- LiCu3 in R-3m: r2SCAN meta-GGA electronic density of states near the Fermi level (within about 0.4 eV) 0.268 states/eV per atom
- triclinic Pt₂Pd₁₃ in P1̄: mBEEF electronic density of states near the Fermi level (within about 0.4 eV) 1.632 states/eV per atom
- cubic Mn₂CoIn in F4̄3m, substitutional nickel on the cobalt site, sublattice concentration 1/8: GGA-PBEsol (remark: doubtful) electronic density of states near the Fermi level (within about 0.4 eV) 0.746 states/eV per atom, spin polarisation near the Fermi level 11.83 %, total spin magnetic moment of the cell 14.02 Bohr magnetons, maximum site-projected spin moment 3.157 Bohr magnetons
- hexagonal Ti₂PtCuAl₂ in P6̄m2, substitutional manganese on the titanium site, sublattice concentration 1/16: GGA-PBEsol electronic density of states near the Fermi level (within about 0.4 eV) 0.768 states/eV per atom, spin polarisation near the Fermi level -1.23 %, total spin magnetic moment of the cell 1.638 Bohr magnetons, maximum site-projected spin moment 2.643 Bohr magnetons
- Hf2CoCu3Al2 in P3m1, neutral Al vacancy (next to 3 Co and 3 Cu), 32-atom cell: r2SCAN+rVV10 electronic density of states near the Fermi level (within about 0.4 eV) 0.522 states/eV per atom
- monoclinic Sc₅Pd₄Si₆ in C2/m, neutral interstitial oxygen atom, 30-atom host supercell: GGA-PBEsol electronic density of states near the Fermi level (within about 0.4 eV) 0.360 states/eV per atom
- tetragonal trinickel tetrasulfide in I4₁/amd: GGA-PBEsol electronic density of states near the Fermi level (within about 0.4 eV) 0.613 states/eV per atom
- rhombohedral ZrTi₄N₂ in R3̄m, substitutional iron on the titanium site (site 2 of 2), sublattice concentration 1/16: r2SCAN+rVV10 electronic density of states near the Fermi level (within about 0.4 eV) 0.764 states/eV per atom, spin polarisation near the Fermi level 3.08 %, total spin magnetic moment of the cell 0.830 Bohr magnetons, maximum site-projected spin moment 2.886 Bohr magnetons
- trigonal La₃Rh₂PtSn₃ in P31m, neutral platinum-on-rhodium antisite, 27-atom host supercell: GGA-PBEsol electronic density of states near the Fermi level (within about 0.4 eV) 0.477 states/eV per atom
- RuO2 in P42/mnm, Sr substituting for Ru, 1 in 8: HSE06 hybrid DFT electronic density of states near the Fermi level (within about 0.4 eV) 0.324 states/eV per atom
- tetragonal MgV₂O₄ in I4₁/amd, substitutional lithium on the vanadium site, sublattice concentration 1/8: GGA-PBEsol electronic density of states near the Fermi level (within about 0.4 eV) 0.419 states/eV per atom, spin polarisation near the Fermi level 52.46 %, total spin magnetic moment of the cell 3.967 Bohr magnetons, maximum site-projected spin moment 1.489 Bohr magnetons
- orthorhombic Ta₄W₃Mo in Pmmm, substitutional hafnium on the tantalum site (next to 4 Mo and 4 W), sublattice concentration 1/16: r2SCAN meta-GGA electronic density of states near the Fermi level (within about 0.4 eV) 0.809 states/eV per atom
- orthorhombic Ti₄Mn₃Ir in Pmmm: vdW-DF-cx electronic density of states near the Fermi level (within about 0.4 eV) 0.845 states/eV per atom, spin polarisation near the Fermi level -24.60 %, maximum site-projected spin moment 0.521 Bohr magnetons
- cubic Nb₃Rh in Pm3̄n, substitutional lithium on the rhodium site, sublattice concentration 1/8: OFR2 electronic density of states near the Fermi level (within about 0.4 eV) 0.899 states/eV per atom
- hexagonal Hf₃Ti₂Ge₃ in P6₃/mcm, neutral titanium vacancy, 32-atom host supercell: LAK electronic density of states near the Fermi level (within about 0.4 eV) 0.535 states/eV per atom
- tetragonal SrMg₂Rh₂ in I4/mmm: TM electronic density of states near the Fermi level (within about 0.4 eV) 0.537 states/eV per atom
- tetragonal Fe₂CoNi₉ in P4/mmm, substitutional manganese on the cobalt site, sublattice concentration 1/4: r2SCAN meta-GGA electronic density of states near the Fermi level (within about 0.4 eV) 0.716 states/eV per atom, spin polarisation near the Fermi level -61.81 %, total spin magnetic moment of the cell 60.01 Bohr magnetons, maximum site-projected spin moment 3.660 Bohr magnetons
- L11 PdAg in R3̄m: HISS electronic density of states near the Fermi level (within about 0.4 eV) 0.277 states/eV per atom
- rhombohedral Ba₂PdCuAl₆ in R3̄m: HSE06 hybrid DFT electronic density of states near the Fermi level (within about 0.4 eV) 0.235 states/eV per atom
- hexagonal SrZnSn in P6₃/mmc, substitutional aluminum on the zinc site, sublattice concentration 1/8: r2SCAN+D3(BJ)-ATM electronic density of states near the Fermi level (within about 0.4 eV) 0.312 states/eV per atom
- monoclinic Ge₃SiC₄ in Pm: r2SCAN+D3(BJ) electronic density of states near the Fermi level (within about 0.4 eV) 0.210 states/eV per atom
- rhombohedral Zr₂WMo₃ in R3̄m, substitutional titanium on the tungsten site, sublattice concentration 1/4: mBEEF electronic density of states near the Fermi level (within about 0.4 eV) 0.663 states/eV per atom
- tetragonal Zr₂MnIr₂NiAl₂ in P4̄m2, substitutional molybdenum on the zirconium site, sublattice concentration 1/8: GGA-PBEsol electronic density of states near the Fermi level (within about 0.4 eV) 0.497 states/eV per atom
- tetragonal Cs₂VCl₄Br₂ in I4/mmm, substitutional barium on the cesium site, sublattice concentration 1/8: GGA-PBEsol electronic density of states near the Fermi level (within about 0.4 eV) 0.450 states/eV per atom, spin polarisation near the Fermi level 99.92 %, total spin magnetic moment of the cell 5 Bohr magnetons, maximum site-projected spin moment 1.184 Bohr magnetons
- Ti2CrCoPt2Al2 in P-4m2, neutral Co-on-Ti antisite, 32-atom cell: r2SCAN meta-GGA (remark: doubtful: the cells may be in different spin or electronic states, so their differences needn't come from the stated change) electronic density of states near the Fermi level (within about 0.4 eV) 0.414 states/eV per atom, spin polarisation near the Fermi level 44.15 %, total spin magnetic moment of the cell 15 Bohr magnetons, maximum site-projected spin moment 3.226 Bohr magnetons
- tetragonal PdCuAl₂ in P4/mmm, neutral copper-on-palladium antisite, 32-atom host supercell: r2SCAN meta-GGA electronic density of states near the Fermi level (within about 0.4 eV) 0.198 states/eV per atom
- rhombohedral Y₂PdSe in R3̄m, substitutional chlorine on the selenium site, sublattice concentration 1/7: vdW-DF-cx electronic density of states near the Fermi level (within about 0.4 eV) 0.633 states/eV per atom
- rhombohedral SrRhZnIn in R3m, neutral indium-on-zinc antisite, 32-atom host supercell: HSE06 hybrid DFT (remark: doubtful: the average over energy may be far from the value at the Fermi level itself, and can even change the other way) electronic density of states near the Fermi level (within about 0.4 eV) 0.447 states/eV per atom
- rhombohedral BaAu₂Sn in R3̄m, substitutional cadmium on the gold site, sublattice concentration 1/16: r2SCAN+SOC electronic density of states near the Fermi level (within about 0.4 eV) 0.420 states/eV per atom
- 4H-Ag in P63/mmc, Ga substituting for Ag (site 2 of 2), 25% Ga: WC electronic density of states near the Fermi level (within about 0.4 eV) 0.256 states/eV per atom
- L12 Au₃Cu: N12-SX electronic density of states near the Fermi level (within about 0.4 eV) 0.235 states/eV per atom
- tetragonal La₂AgCu₃Al₄ in P4̄m2, neutral aluminum vacancy (site 3 of 3), 30-atom host supercell: HISS electronic density of states near the Fermi level (within about 0.4 eV) 0.483 states/eV per atom